Calculated properties

| compound | symmetry | functional | remark | formation energy from the elements [eV/atom] |
|---|---|---|---|---|
| Ba₂PtCu intermetallic | Amm2 | GGA-PBEsol | - | -0.38 |
| barium strontium zirconium oxide BaSr₂Zr₃O₉ | P4/mmm | MACE-MPA-0+D3(BJ) (machine-learned potential) | - | -3.44 |
| BaPdHgGa | R3m | N12 | - | -0.44 |
| Rh₃CuAl₄ intermetallic | P4/mmm | MACE-MPA-0 (machine-learned potential) | - | -0.87 |
| AlGaSSe₂ | Cc | MS2 | doubtful: it includes the strain energy of another functional's geometry | -0.83 |
| Ca2ICl3 | Cm | PET-OMat-S (machine-learned potential) | doubtful: it includes the strain energy of another functional's geometry | -2.36 |
| VCu₂ intermetallic | P6/mmm | RPA@r2SCAN | - | 0.07 |
| MgCu6In | P-6m2 | r2SCAN+rVV10 | - | -0.03 |